According to DFT-r2SCAN, RhAl3S6 (No. 148) (-0.8% uniaxial strain along [0001]) has a lattice parameter along the a axis of 6.018 angstrom, a lattice constant c of 16.69 angstrom, a ρ of 3.581 g/cm3, a mean nearest-neighbour distance of 2.380 angstrom, a minimum first-shell distance around S of 2.376 angstrom and a longest S bond length in the first coordination shell of 2.447 angstrom.
According to DFT-PBEsol, Ti2RuRh (No. 225) has a formation enthalpy of -0.74 eV/atom.